DFT results

## bare (110)-oriented GaSb surface, recoil ejection of Sb from the surface, PKA: outermost Sb with 3 Sb–Ga bonds to the surface, E_PKA = 7.927 eV, direction: outward normal, cell: 1.58 nm², temperature: 0 K, one trajectory
r2SCAN molecular dynamics results
attractive force drawing Sb back to the surface after 159.54 fs: 0.82 eV/Å
attractive force drawing Sb back to the surface after 207.54 fs: 0.28 eV/Å